First-principles data

Calculations on the nitrogen self-interstitial in tetragonal CdGeN2 (cadmium germanium nitride) [No. 122] with r2SCAN with HSE06 band edges (remark: further charges may be stable) yield a number of unpaired electrons in the +3 charge state of 0.00, a number of unpaired electrons in the +2 charge state of 1, a number of unpaired electrons in the +1 charge state of 2 and a number of unpaired electrons in the 0 charge state of 1.